Q: What does r2SCAN+rVV10 give for MnPTe3 in #148?
A: The density of states N(E) averaged over approximately EF ± 0.2 eV is 0.752 states/eV per atom, the spin polarization near the Fermi level is -14.41 % and the largest local magnetic moment (spin contribution) is 3.441 Bohr magnetons.

Q: What does r2SCAN+rVV10 give for InBPAs in #160 (constrained to the GaBPAs lattice)?
A: The density of states N(E) averaged over approximately EF ± 0.2 eV is 0.181 states/eV per atom and the mean magnitude of the group velocity on the Fermi surface is 4.210 10⁵ m/s.

Task: estimate the DFT (PBEsol) result for Hf2Au in #139.
Answer: density of states N(E) averaged over approximately EF ± 0.2 eV 0.363 states/eV per atom, mean magnitude of the group velocity on the Fermi surface 4.939 10⁵ m/s, ħω_p (directional average) 3.767 eV, Drude ħω_p (ab-plane component) 3.860 eV, Drude plasma energy ħω_p along the c axis 3.575 eV and direction-averaged ρλ 19.47 10⁻¹⁶ Ω m²

Task: estimate the vdW-DF2 result for AuScO2 in #123.
Answer: density of states N(E) averaged over approximately EF ± 0.2 eV 0.566 states/eV per atom and mean magnitude of the group velocity on the Fermi surface 2.566 10⁵ m/s

Task: estimate the PW91 result for vanadium(III) nitride in #216.
Answer: density of states N(E) averaged over approximately EF ± 0.2 eV 1.066 states/eV per atom and mean magnitude of the group velocity on the Fermi surface 2.351 10⁵ m/s

Q: What does optB88-vdW give for PdCuIn in P3m1?
A: The density of states N(E) averaged over approximately EF ± 0.2 eV is 0.372 states/eV per atom and the mean magnitude of the group velocity on the Fermi surface is 8.151 10⁵ m/s.

Task: estimate the rVV10 result for Pt2Si3C3Sn2 in #156 (+2.4% equibiaxial strain in (11-20), other strain components zero).
Answer: density of states N(E) averaged over approximately EF ± 0.2 eV 0.311 states/eV per atom and average in-plane stress (tensile positive) 7.138 GPa

Task: estimate the PBE+D3(BJ) result for In2NP in #156.
Answer: density of states N(E) averaged over approximately EF ± 0.2 eV 0.122 states/eV per atom

Q: What does PBE+D3 give for CdHgAsF in P-6m2?
A: The density of states N(E) averaged over approximately EF ± 0.2 eV is 0.158 states/eV per atom and the mean magnitude of the group velocity on the Fermi surface is 5.973 10⁵ m/s.

Q: What does DFT (PBE) give for Al2Co in #164?
A: The density of states N(E) averaged over approximately EF ± 0.2 eV is 0.395 states/eV per atom and the mean magnitude of the group velocity on the Fermi surface is 5.427 10⁵ m/s.

Q: What does DFT (PBEsol) give for niobium(III) nitride in #186?
A: The density of states N(E) averaged over approximately EF ± 0.2 eV is 0.296 states/eV per atom and the mean magnitude of the group velocity on the Fermi surface is 3.209 10⁵ m/s.

Task: estimate the WC result for ScNbSe3 in #148 (constrained to the ScNbTe3 lattice) (remark: doubtful).
Answer: density of states N(E) averaged over approximately EF ± 0.2 eV 0.788 states/eV per atom

Q: What does PBE+D3(BJ) give for WMoN2Br2 in #187 (at 5 gigapascals)?
A: The density of states N(E) averaged over approximately EF ± 0.2 eV is 0.655 states/eV per atom.

Q: What does r2SCAN+rVV10 give for a sheet of MoSeTe (remark: doubtful)?
A: The density of states N(E) averaged over approximately EF ± 0.2 eV is 0.165 states/eV per atom.

Q: What does LAK give for CaGaN in #129 ((001)-plane biaxial strain: +1.6%)?
A: The density of states N(E) averaged over approximately EF ± 0.2 eV is 0.141 states/eV per atom.

Q: What does DFT (PBEsol) give for an isolated sheet of niobium(IV) telluride?
A: The density of states N(E) averaged over approximately EF ± 0.2 eV is 0.733 states/eV per atom.

Task: estimate the DFT-LDA result for TaNbC2 in R-3m (-1.5% biaxial strain in the (0001) plane).
Answer: density of states N(E) averaged over approximately EF ± 0.2 eV 0.327 states/eV per atom, mean magnitude of the group velocity on the Fermi surface 7.817 10⁵ m/s and average in-plane stress (tensile positive) -10.15 GPa

Q: What does DFT-LDA give for Li2OsFeN6 in #148 (at 4 gigapascals)?
A: The density of states N(E) averaged over approximately EF ± 0.2 eV is 0.667 states/eV per atom and the largest local magnetic moment (spin contribution) is 0.001 Bohr magnetons.

Task: estimate the DFT (PBEsol) result for Ni3Fe in #139 ((001)-plane biaxial strain: +1.2%).
Answer: density of states N(E) averaged over approximately EF ± 0.2 eV 0.994 states/eV per atom, mean magnitude of the group velocity on the Fermi surface 2.410 10⁵ m/s, spin polarization near the Fermi level -67.26 %, largest local magnetic moment (spin contribution) 2.754 Bohr magnetons, E_strained − E_unstrained 2.425 meV per atom and average in-plane stress (tensile positive) 3.048 GPa
As measured, unstrained Ni3Fe (Cu3Au type, Pm-3m) has an ordered moment of 2.97 μB (for Fe, ordered, neutron diffraction).

Task: estimate the DFT (PBE) result for CoPt3Ge4 in #6 ((010)-plane biaxial strain: +0.8%).
Answer: density of states N(E) averaged over approximately EF ± 0.2 eV 0.367 states/eV per atom, E_strained − E_unstrained 1.074 meV per atom and average in-plane stress (tensile positive) 1.350 GPa

Q: What does DFT (PBE) give for RbCuGaN2 in #115 (constrained to the RbCuAlN2 lattice)?
A: The density of states N(E) averaged over approximately EF ± 0.2 eV is 0.408 states/eV per atom, the spin polarization near the Fermi level is 3.53 % and the largest local magnetic moment (spin contribution) is 0.376 Bohr magnetons.

Task: estimate the GFN1-xTB (tight binding) result for 1T-tungsten(IV) sulfide (at 1 gigapascals).
Answer: density of states N(E) averaged over approximately EF ± 0.2 eV 0.368 states/eV per atom, mean magnitude of the group velocity on the Fermi surface 4.481 10⁵ m/s and H − H(2H, trigonal prismatic) 257.0 meV per atom

Q: What does r2SCAN meta-GGA give for L1₁-ordered CuPt?
A: The density of states N(E) averaged over approximately EF ± 0.2 eV is 0.395 states/eV per atom and the mean magnitude of the group velocity on the Fermi surface is 7.909 10⁵ m/s.

Q: What does optB86b-vdW give for RuPtPdNi in #47?
A: The density of states N(E) averaged over approximately EF ± 0.2 eV is 1.538 states/eV per atom and the mean magnitude of the group velocity on the Fermi surface is 2.820 10⁵ m/s.

Task: estimate the PBE+D3(BJ) result for HfTiSe4 in #12 (-2.25% equibiaxial strain in (001), other strain components zero).
Answer: density of states N(E) averaged over approximately EF ± 0.2 eV 0.224 states/eV per atom, E_strained − E_unstrained 7.623 meV per atom and average in-plane stress (tensile positive) -2.433 GPa

Task: estimate the MS2 result for ZrNbCN in #160 ((0001)-plane biaxial strain: -1%).
Answer: density of states N(E) averaged over approximately EF ± 0.2 eV 0.315 states/eV per atom and mean magnitude of the group velocity on the Fermi surface 6.936 10⁵ m/s

Task: estimate the DFT (PBEsol) result for CoPt3Cu3 in Imm2 (+0.75% biaxial strain in the (001) plane).
Answer: density of states N(E) averaged over approximately EF ± 0.2 eV 1.183 states/eV per atom, spin polarization near the Fermi level -41.34 %, largest local magnetic moment (spin contribution) 1.732 Bohr magnetons, E_strained − E_unstrained 1.039 meV per atom and average in-plane stress (tensile positive) 1.912 GPa

Task: estimate the DFT (PBEsol) result for MnAs in P63/mmc.
Answer: density of states N(E) averaged over approximately EF ± 0.2 eV 0.704 states/eV per atom, mean magnitude of the group velocity on the Fermi surface 3.383 10⁵ m/s, spin polarization near the Fermi level -15.21 % and largest local magnetic moment (spin contribution) 2.503 Bohr magnetons
When MnAs (P63/mmc) is measured, the ordered moment is 2.7 μB (powder, for Mn, 293 K, form factor extrapolated to H = 0, neutron diffraction).

Q: What does DFT-LDA give for carborundum in #156?
A: The density of states N(E) averaged over approximately EF ± 0.2 eV is 0.170 states/eV per atom.

Task: estimate the DFT (PBE) result for beta′-NbRu (uniaxially strained by +1% along [110]).
Answer: density of states N(E) averaged over approximately EF ± 0.2 eV 1.166 states/eV per atom, mean magnitude of the group velocity on the Fermi surface 4.616 10⁵ m/s, E_strained − E_unstrained 0.742 meV per atom and σ_uniaxial (tensile > 0) 1.552 GPa

Q: What does SCAN give for RuRhAl2 in #225?
A: The density of states N(E) averaged over approximately EF ± 0.2 eV is 0.258 states/eV per atom and the mean magnitude of the group velocity on the Fermi surface is 9.035 10⁵ m/s.

Task: estimate the WC result for LiCaCuAl in F-43m (on the lattice of LiCaAgAl).
Answer: density of states N(E) averaged over approximately EF ± 0.2 eV 0.620 states/eV per atom and mean magnitude of the group velocity on the Fermi surface 4.223 10⁵ m/s